* Ge2BiSbSe5 [R3m]: vdW-DF-cx (remark: doubtful: the gap is so narrow that the bands may be crossed or inverted) theoretical Eg 0.03 eV
* Ga3As2Sb [P3m1]: PBE+D3 theoretical Eg 0.00 eV